Formula; Symmetry; Functional; Result
C7H7NO3S; P-1, no. 2; r2SCAN+rVV10; mean electron mass 4.40 m_e
ZrTi2AgC; P4/mmm, no. 123; r2SCAN; "mean Bader basin volume (Zr) 14.3 Å³; mean Bader basin volume (Ti) 11.5 Å³; mean Bader basin volume (Ag) 28.3 Å³; mean Bader basin volume (C) 14.4 Å³"